Simulation summary

Crystal  Symmetry  System  Theory  Remark  Result
ZrZn3  P63/mmc  neutral Zn vacancy, 24-atom cell, Zn-rich  HSE06  doubtful: it includes the strain energy of another functional's geometry  formation energy 1.6 eV
InCuFe2Se4  I-42m  -  HSE06  -  theoretical max. energy gap near EF 1.688 eV; theoretical occupied-unoccupied gap 1.688 eV; largest atomic spin magnetic moment 3.513 μ_B